Q: What does MACE-MPA-0 (machine-learned potential) give for Ni2P4Pd2Ti3 (#6)?
A: The bulk modulus B is 141 GPa.

Q: What does GGA-PBEsol give for O4SnV (#31)?
A: The bulk modulus B is 68 GPa.

Q: What does Stillinger-Weber (force field) give for Hg2Se7Zn5 (#119)?
A: The bulk modulus B is 60 GPa.

Q: What does r²SCAN give for CoPtNi2Si4 (I4mm)?
A: The bulk modulus B is 173 GPa.

Task: estimate the GGA-PBEsol result for Al2Mn3Si (#65).
Answer: bulk modulus B 164 GPa

Task: estimate the r²SCAN result for OsSi2Zr2 (#12) (using the Zr2FeSi2 cell parameters).
Answer: bulk modulus B 230 GPa

Measurements on Pt (Fm-3m) find a bulk modulus of 278 GPa (compressibility).
Q: What does MEAM (force field) give for Pt (Fm-3m)?
A: The bulk modulus B is 289 GPa.

Q: What does EAM (force field) give for FePd2PtNi4 (Pmmm)?
A: The bulk modulus B is 172 GPa.